{"compound": "H/Ru(0001) (1 ML, fcc hollow)", "system": "C atom (in a molecule with no bond to the surface; bonded to H, 2 C and Hf; one of 5 alike) of intact adsorbed HfCp(NMe2)3, at a coverage of 0.99/nm²", "method": "r²SCAN ΔSCF on r²SCAN+rVV10 geometries", "remark": "not checked against measurements; at best metastable, as a reacted form is lower; the hole is probably overscreened in this small cell; a charge-transfer final state, so the main line may lie higher", "core-level C 1s binding-energy shift (relative to C bonded to H, 2 C and Hf in gaseous HfCp(NMe2)3, after adding the adsorbate-free surface's work function) [eV]": -0.31, "final-state (screening) part of the C 1s shift (relative to C bonded to H, 2 C and Hf in gaseous HfCp(NMe2)3, after adding the adsorbate-free surface's work function) [eV]": -1.06}
{"compound": "Ge", "space_group": "Fd-3m", "system": "ordered alloy with B on 1 of 16 Ge sites, neutral Ge15B cell of symmetry F-43m, in shear on (111) along [11-2], other stresses relaxed", "method": "DFT (r2SCAN)", "remark": "on a k-mesh that may miss the band edges", "theoretical energy gap between the highest occupied and lowest unoccupied states at 0% shear strain (vanishing if the guest species supplies carriers) [eV]": 0.00, "theoretical energy gap between the highest occupied and lowest unoccupied states at 1.4% shear strain (vanishing if the guest species supplies carriers) [eV]": 0.00, "theoretical energy gap between the highest occupied and lowest unoccupied states at 3.5% shear strain (vanishing if the guest species supplies carriers) [eV]": 0.00, "theoretical energy gap between the highest occupied and lowest unoccupied states at 7% shear strain (vanishing if the guest species supplies carriers) [eV]": 0.00, "theoretical energy gap between the highest occupied and lowest unoccupied states at 10.5% shear strain (vanishing if the guest species supplies carriers) [eV]": 0.00, "theoretical energy gap between the highest occupied and lowest unoccupied states at 14% shear strain (vanishing if the guest species supplies carriers) [eV]": 0.00}
{"compound": "In-Ga-O in the amorphous phase (In:Ga at. ratio 1:2)", "system": "O atom (neighbours Ga at 1.80 Å (which has 4 O), Ga at 1.85 Å (4 O), In at 2.22 Å (6 O); 3.24 Å from the defect) at an O vacancy holding one H (charge +1; as H on metal; the missing O was bonded to 3 Ga; nearest metals Ga at 1.9 Å, Ga at 1.9 Å, Ga at 2.6 Å, In at 3.2 Å and Ga at 3.3 Å)", "method": "HSE06 on r²SCAN geometries", "remark": "such values missed their lab check; a learned potential made the glass; the sign means little, as η is near 1", "nuclear quadrupole coupling constant C_Q of ¹⁷O [MHz]": -4.21, "EFG asymmetry parameter η": 0.94}
{"compound": "amorphous In2O3", "system": "In atom (bonded to 5 O at 2.09 to 2.28 Å), defect-free, quenched sample 7", "method": "r²SCAN with semicore states", "remark": "such values missed their lab check, which had only other elements; a learned potential made the glass", "¹¹⁵In quadrupolar coupling constant C_Q [MHz]": 415}
{"compound": "AlSb (F-43m) with 6.25% of the Sb atoms replaced by Se (1.1×10²¹ cm⁻³)", "system": "periodic doping, neutral charge state, lattice vectors held at pristine r2SCAN+rVV10 values, SOC off", "method": "TASK on r²SCAN geometries", "remark": "the same calculation in HSE06 missed its lab check", "optical effective mass for the same electron doping modeled by a rigid Fermi-level shift in the undoped host [m_e]": 0.425, "unscreened free-carrier plasma energy from rigid filling of the undoped host's conduction bands to the same electron concentration [eV]": 1.86}
{"compound": "SiO₂/4H-SiC(11̄00) interface", "system": "C atom (bonded to 4 Si at 1.89 to 1.99 Å; 3.0 Å from the defect's centre; 1.9 Å into the 4H-SiC from the interface) at a C vacancy (charge 0; 3.7 Å into the 4H-SiC from the interface) in a stack", "method": "PBEsol ΔSCF on HSE06 geometries", "remark": "atoms' shifts narrowly missed their lab check; one small model of the interface", "C 1s core-level shift relative to the same atom in the defect-free structure [eV]": 0.17, "initial-state part of the defect-induced C 1s BE shift (same atom, with vs. without the defect) [eV]": 0.38, "final-state contribution to the C 1s core-level shift relative to the same atom without the defect [eV]": -0.21}
{"compound": "HfSiO₄", "space_group": "No. 141", "system": "P_Si–Vac_O center, charge +1, atom: O with 1 P at 1.60 Å and 2 Hf at 2.27 Å, 1.6 Å from the defect", "method": "r²SCAN ΔSCF", "remark": "such values missed their lab check", "O 1s core-level shift relative to the perfect crystal [eV]": 0.63, "initial-state contribution to the O 1s core-level shift relative to the perfect crystal [eV]": 0.92, "ΔEB(O 1s) due to final-state effects (vs. the pristine host) [eV]": -0.29}
{"compound": "Re on Ru's site in amorphous Ru80P20", "system": "mean over sites", "method": "RPBE on r²SCAN geometries", "remark": "not checked against measurements; a learned potential made the glass; sites were chosen for an easy hop of the host's atom", "binding energy with an adjacent ruthenium vacancy, positive when binding is favorable [eV]": -0.06, "barrier to jump into a neighbouring Ru vacancy [eV]": 1.07}